r2SCAN with half a core hole run on amorphous InGaZnO₄ with a low mass density of 5.24 g cm⁻³, O atom (of a hydroxyl; neighbours Zn at 1.96 Å (which has 4 O), In at 2.13 Å (5 O); H at 0.966 Å; 0.97 Å from the defect) at interstitial H (charge +1; as a hydroxyl; nearest metals Zn at 2.5 Å, In at 2.7 Å, Ga at 3.2 Å, Ga at 3.4 Å and Zn at 3.5 Å) (remark: such values missed their lab check; a learned potential made the glass) finished: defect-induced shift of the same atom's O K-edge onset = 2.46 eV, centre-of-gravity shift of the O K-edge absorption spectrum with respect to the same atom in the defect-free cell = 1.43 eV
r2SCAN with half a core hole run on In-Zn-O in the amorphous phase (In:Zn at. ratio 2:1), O atom (of a hydroxyl; neighbours Zn at 1.96 Å (which has 4 O), In at 2.18 Å (6 O); H at 0.979 Å; 0.98 Å from the defect) at interstitial H (charge +1; as a hydroxyl; nearest metals Zn at 2.4 Å, Zn at 2.5 Å, In at 2.6 Å, Zn at 2.6 Å and Zn at 3.0 Å) (remark: such values missed their lab check; a learned potential made the glass) finished: defect-induced shift of the same atom's O K-edge onset = 2.01 eV, centre-of-gravity shift of the O K-edge absorption spectrum with respect to the same atom in the defect-free cell = 1.84 eV
r2SCAN with a full core hole run on In-Ga-O in the amorphous phase (In:Ga at. ratio 1:5), O atom (of a hydroxyl; neighbours Ga at 1.93 Å (which has 4 O), Ga at 2.03 Å (5 O), In at 2.46 Å (6 O); H at 0.997 Å; 1.0 Å from the defect) at interstitial H (charge +1; as a hydroxyl; nearest metals Ga at 2.5 Å, In at 2.6 Å, Ga at 2.6 Å, Ga at 2.7 Å and In at 2.8 Å) (remark: such values missed their lab check; a learned potential made the glass) finished: defect-induced shift of the same atom's O K-edge onset = 1.73 eV, centre-of-gravity shift of the O K-edge absorption spectrum with respect to the same atom in the defect-free cell = 0.80 eV
r2SCAN with a full core hole run on amorphous In-Ga-Zn oxide (In:Ga:Zn = 2:1:1), O atom (of a hydroxyl; neighbours Zn at 2.06 Å (which has 4 O), In at 2.23 Å (5 O), In at 2.42 Å (6 O); H at 0.978 Å; 0.98 Å from the defect) at interstitial H (charge +1; as a hydroxyl; nearest metals Zn at 2.5 Å, In at 2.7 Å, In at 2.8 Å, In at 3.2 Å and In at 3.2 Å) (remark: such values missed their lab check; a learned potential made the glass) finished: defect-induced shift of the same atom's O K-edge onset = 1.90 eV, centre-of-gravity shift of the O K-edge absorption spectrum with respect to the same atom in the defect-free cell = 0.98 eV
LAK with a full core hole on r2SCAN geometries run on Ga-Zn-O in the amorphous phase (Ga:Zn at. ratio 1:1), O atom (neighbours Ga at 1.85 Å (which has 4 O), Ga at 1.89 Å (4 O), Ga at 1.98 Å (3 O); 3.07 Å from the defect) at an O vacancy (charge 0; the missing O was bonded to 1 Ga and 3 Zn; nearest metals Zn at 1.6 Å, Ga at 1.6 Å, Zn at 1.8 Å, Ga at 3.0 Å and Zn at 3.0 Å) (remark: such values missed their lab check; a learned potential made the glass) finished: defect-induced shift of the same atom's O K-edge onset = -0.39 eV, centre-of-gravity shift of the O K-edge absorption spectrum with respect to the same atom in the defect-free cell = 0.02 eV
r2SCAN with half a core hole run on In-Ga-O in the amorphous phase (In:Ga at. ratio 2:1), O atom (neighbours In at 2.19 Å (which has 6 O), In at 2.20 Å (5 O), In at 2.25 Å (6 O), In at 2.30 Å (6 O); 2.02 Å from the defect) at an O vacancy (charge +2; the missing O was bonded to 2 In and 2 Ga; nearest metals Ga at 2.3 Å, Ga at 2.3 Å, In at 2.4 Å, In at 2.4 Å and In at 3.6 Å) (remark: such values missed their lab check; a learned potential made the glass) finished: defect-induced shift of the same atom's O K-edge onset = 0.15 eV, centre-of-gravity shift of the O K-edge absorption spectrum with respect to the same atom in the defect-free cell = -0.76 eV
LAK with a full core hole on r2SCAN geometries run on Ga-Zn-O in the amorphous phase (Ga:Zn at. ratio 5:1), O atom (of a hydroxyl; neighbours Ga at 1.92 Å (which has 4 O), Ga at 1.95 Å (5 O); H at 0.993 Å; 0.99 Å from the defect) at interstitial H (charge +1; as a hydroxyl; nearest metals Ga at 2.3 Å, Ga at 2.4 Å, Ga at 2.7 Å, Ga at 2.9 Å and Ga at 3.0 Å) (remark: such values missed their lab check; a learned potential made the glass) finished: defect-induced shift of the same atom's O K-edge onset = 1.82 eV, centre-of-gravity shift of the O K-edge absorption spectrum with respect to the same atom in the defect-free cell = 1.06 eV
r2SCAN with a full core hole run on amorphous In-Ga-Zn oxide (In:Ga:Zn = 2:1:2), O atom (of a hydroxyl; neighbours In at 2.07 Å (which has 6 O), In at 2.17 Å (5 O); H at 0.979 Å; 0.98 Å from the defect) at interstitial H (charge +1; as a hydroxyl; nearest metals In at 2.5 Å, In at 2.5 Å, In at 2.7 Å, Zn at 3.0 Å and In at 3.3 Å) (remark: such values missed their lab check; a learned potential made the glass) finished: defect-induced shift of the same atom's O K-edge onset = 1.77 eV, centre-of-gravity shift of the O K-edge absorption spectrum with respect to the same atom in the defect-free cell = 0.93 eV
r2SCAN with half a core hole run on amorphous oxide with a metal composition of In:Ga:Zn = 3:1:1, O atom (neighbours Zn at 1.91 Å (which has 4 O), In at 2.04 Å (4 O), In at 2.11 Å (5 O); 2.33 Å from the defect) at an O vacancy (charge 0; the missing O was bonded to 2 In and 2 Zn; nearest metals Zn at 1.5 Å, In at 1.9 Å, In at 2.3 Å, Zn at 2.3 Å and Zn at 3.5 Å) (remark: such values missed their lab check; a learned potential made the glass; it may ionize in a larger cell) finished: defect-induced shift of the same atom's O K-edge onset = -0.32 eV, centre-of-gravity shift of the O K-edge absorption spectrum with respect to the same atom in the defect-free cell = -0.19 eV
r2SCAN with half a core hole run on amorphous In-Zn oxide (In:Zn = 5:1), O atom (of a hydroxyl; neighbours In at 2.26 Å (which has 5 O), In at 2.26 Å (6 O), In at 2.30 Å (5 O); H at 1.020 Å; 1.02 Å from the defect) at interstitial H (charge +1; as a hydroxyl; nearest metals In at 2.6 Å, In at 2.6 Å, In at 2.6 Å, In at 2.8 Å and Zn at 2.8 Å) (remark: such values missed their lab check; a learned potential made the glass; includes a lasting rearrangement of the glass) finished: defect-induced shift of the same atom's O K-edge onset = 1.82 eV, centre-of-gravity shift of the O K-edge absorption spectrum with respect to the same atom in the defect-free cell = 1.59 eV
LAK with a full core hole on r2SCAN geometries run on In-Zn-O in the amorphous phase (In:Zn at. ratio 1:3), O atom (of a hydroxyl; neighbours In at 2.10 Å (which has 6 O), In at 2.20 Å (5 O), In at 2.32 Å (6 O); H at 0.973 Å; 0.97 Å from the defect) at interstitial H (charge +1; as a hydroxyl; nearest metals Zn at 2.3 Å, In at 2.5 Å, In at 2.5 Å, In at 2.7 Å and In at 2.8 Å) (remark: such values missed their lab check; a learned potential made the glass) finished: defect-induced shift of the same atom's O K-edge onset = 2.26 eV, centre-of-gravity shift of the O K-edge absorption spectrum with respect to the same atom in the defect-free cell = 0.95 eV
LAK with a full core hole on r2SCAN geometries run on amorphous oxide with a metal composition of In:Ga:Zn = 1:4:1, O atom (of a hydroxyl; neighbours Ga at 1.93 Å (which has 4 O), In at 2.21 Å (5 O); H at 0.974 Å; 0.97 Å from the defect) at interstitial H (charge +1; as a hydroxyl; nearest metals Ga at 2.4 Å, Ga at 2.6 Å, In at 2.6 Å, Zn at 2.8 Å and In at 3.3 Å) (remark: such values missed their lab check; a learned potential made the glass; includes a lasting rearrangement of the glass) finished: defect-induced shift of the same atom's O K-edge onset = 1.98 eV, centre-of-gravity shift of the O K-edge absorption spectrum with respect to the same atom in the defect-free cell = 0.88 eV
r2SCAN with a full core hole run on amorphous In-Ga oxide (In:Ga = 1:2), O atom (neighbours Ga at 1.85 Å (which has 4 O), Ga at 1.90 Å (5 O), In at 2.11 Å (5 O); 2.6 Å from the defect) at an O vacancy (charge +2; the missing O was bonded to 3 Ga; nearest metals Ga at 1.8 Å, Ga at 2.1 Å, Ga at 2.8 Å, In at 3.1 Å and Ga at 3.5 Å) (remark: such values missed their lab check; a learned potential made the glass) finished: defect-induced shift of the same atom's O K-edge onset = 0.34 eV, centre-of-gravity shift of the O K-edge absorption spectrum with respect to the same atom in the defect-free cell = 0.32 eV
r2SCAN with half a core hole run on amorphous oxide with a metal composition of In:Ga:Zn = 2:3:1, O atom (of a hydroxyl; neighbours Ga at 1.93 Å (which has 4 O), Ga at 2.17 Å (5 O); H at 0.971 Å; 0.97 Å from the defect) at interstitial H (charge +1; as a hydroxyl; nearest metals Ga at 2.4 Å, Ga at 2.7 Å, Ga at 2.7 Å, Ga at 3.4 Å and In at 3.5 Å) (remark: such values missed their lab check; a learned potential made the glass) finished: defect-induced shift of the same atom's O K-edge onset = 1.78 eV, centre-of-gravity shift of the O K-edge absorption spectrum with respect to the same atom in the defect-free cell = 0.93 eV
r2SCAN with a full core hole run on amorphous oxide with a metal composition of In:Ga:Zn = 1:3:2, O atom (neighbours Ga at 1.94 Å (which has 4 O), Zn at 1.98 Å (4 O), Ga at 1.99 Å (6 O); 2.19 Å from the defect) at an O vacancy (charge 0; the missing O was bonded to 3 Ga; nearest metals Ga at 1.6 Å, Ga at 2.5 Å, Zn at 2.6 Å, Ga at 2.6 Å and Ga at 3.3 Å) (remark: such values missed their lab check; a learned potential made the glass) finished: defect-induced shift of the same atom's O K-edge onset = 0.39 eV, centre-of-gravity shift of the O K-edge absorption spectrum with respect to the same atom in the defect-free cell = 0.00 eV
r2SCAN with half a core hole run on amorphous oxide with a metal composition of In:Ga:Zn = 5:1:3, O atom (neighbours Ga at 1.88 Å (which has 3 O), In at 2.05 Å (5 O), In at 2.18 Å (6 O); 2.96 Å from the defect) at an O vacancy (charge 0; the missing O was bonded to 1 In, 1 Ga and 1 Zn; nearest metals Ga at 1.4 Å, Zn at 1.6 Å, In at 2.1 Å, Zn at 3.3 Å and Zn at 3.4 Å) (remark: such values missed their lab check; a learned potential made the glass) finished: defect-induced shift of the same atom's O K-edge onset = -0.61 eV, centre-of-gravity shift of the O K-edge absorption spectrum with respect to the same atom in the defect-free cell = -0.06 eV